DFT results

1. SrCaSn2Te4 (space group P2/m), neutral Sn-on-Te antisite (next to 2 Ca, 3 Sn and 1 Sr), 32-atom cell: HSE06 (remark: doubtful: the moment doesn't fit the electron count, so bands are partly filled on this k-mesh) theoretical largest gap near E$_{F}$ 1.131 eV, theoretical HOMO-LUMO gap 0.000 eV, net spin magnetisation per cell 1 Bohr magnetons, maximum local spin moment 0.256 Bohr magnetons
2. natrochalcite-type NaH$_{3}$Co$_{2}$Mo$_{2}$O$_{10}$: WC maximum local spin moment 2.576 Bohr magnetons
3. ZnMnF$_{4}$ (space group P2$_{1}$/c): r²SCAN (remark: not the ground state) effective mass of electrons 0.48 m_0
4. Hf2Ti2Ni4Si3Ge (space group Cm): r²SCAN ΔE$_{f}$ -0.81 eV atom⁻¹
5. SnAg$_{2}$La$_{5}$ (space group I4/mcm), $\mathrm{Lu_{La}}$ defect (12-fold site), sublattice concentration 1/20: r²SCAN substitutional energy 0.18 eV
6. VLiF$_{6}$ (space group C2/m), (010) slab, film thickness 10.8 Å: HSE06 VBM depth below vacuum 11.14 eV
7. Nb3Se4 (space group P63/m), (0001) surface, 5.1 Å film: vdW-DF-C09 average DOS within approximately ±0.2 eV of the Fermi level 0.523 states/eV per atom
8. RhRuZrHf (space group F$\bar{4}$3m), (110) slab, film thickness 6.9 Å: MACE-MPA-0 (machine-learned potential) γ$_{surf}$ 1.65 J m⁻²
9. GaZnMgY$_{3}$ (space group Cm): r²SCAN theoretical band gap E$_{g}$ 0.00 eV
10. CuBaSO (space group Pmmm): PBEsol B$_{0}$ 73 GPa
11. SnCuAg$_{2}$ (space group Pmmn), (100) slab, film thickness 9.2 Å: PBEsol work function Φ 4.60 eV
12. Hf2WSi2 (space group P4/mbm), (100) surface, 16.5 Å film: rVV10 average DOS within approximately ±0.2 eV of the Fermi level 0.583 states/eV per atom
13. Pd$_{3}$Pt (space group I4/mmm), (100) slab, film thickness 3.9 Å: r²SCAN γ$_{surf}$ 1.80 J m⁻²
14. Ga$_{2}$IrBa (space group R$\bar{3}$m), (10$\bar{1}$0) slab, film thickness 12.3 Å: LDA (remark: doubtful: it includes the strain energy of another functional's geometry) γ$_{surf}$ 1.36 J m⁻²
15. MoW$_{2}$TaSe$_{8}$ (space group P$\bar{6}$m2), neutral $\mathrm{V_{W}}$ defect, 36-atom supercell: r²SCAN average DOS within approximately ±0.4 eV of the Fermi level 0.407 states/eV per atom
16. Ga$_{2}$Cu$_{2}$Y (space group P4/nmm), neutral $\mathrm{Ga_{Cu}}$ defect (4-fold site), 30-atom supercell, elemental reference states: PET-MAD-S 1.6 (machine-learned potential) E$_{form}$ -0.41 eV